ordered Ba₀.₅Ca₀.₅AgAs₀.₂₅P₀.₇₅ (Cm); evGW0@r2SCAN; calculated VBM–CBM gap: 0.26 eV
NbCr2 (Fd-3m), on the lattice of VCr2; AM05; calculated VBM–CBM gap: 0.00 eV
ordered Hg₀.₂Zn₀.₈S₀.₄Se₀.₆ (R3m); hybrid DFT (HSE06); calculated VBM–CBM gap: 1.80 eV
LaZn3 (Pmmn); HSE12s; calculated VBM–CBM gap: 0.00 eV